First-principles data

We ran r2SCAN+rVV10 on a-(ZrO2)0.408(HfO2)0.366(TiO2)0.178(La2O3)0.047 (remark: a learned potential made the glass; this method failed its lab check; its conductivities tend to be low) and found that its Allen-Feldman thermal conductivity at 100 K is 0.422 W/(m·K), its Allen-Feldman thermal conductivity at 150 K is 0.600 W/(m·K), its Allen-Feldman thermal conductivity at 200 K is 0.733 W/(m·K), its Allen-Feldman thermal conductivity at 250 K is 0.828 W/(m·K), its Allen-Feldman thermal conductivity at 400 K is 0.978 W/(m·K) and its Allen-Feldman thermal conductivity at 500 K is 1.02 W/(m·K).
We ran r2SCAN+rVV10 on a-B57C25N18 (density 1.877 g/cm³) (remark: a learned potential made the glass; this method failed its lab check; its conductivities tend to be low) and found that its Allen-Feldman thermal conductivity at 600 K is 1.87 W/(m·K).
We ran r2SCAN+rVV10 on amorphous Ta92Zr8 oxide (remark: a learned potential made the glass; this method failed its lab check; its conductivities tend to be low) and found that its Allen-Feldman thermal conductivity at 600 K is 0.820 W/(m·K).
We ran r2SCAN+rVV10 on a-(TiO2)0.91(SiO2)0.09 (remark: a learned potential made the glass; this method failed its lab check; its conductivities tend to be low) and found that its Allen-Feldman thermal conductivity at 600 K is 1.37 W/(m·K).